First-principles data

[DFT-PBEsol] Co2Fe2Ni5 (C2/m): atomic volume = 10.6 A^3/atom
[DFT-r2SCAN] C8Hf3Sc5 (R-3m): average DOS within approximately ±0.4 eV of the Fermi level = 0.515 states/eV per atom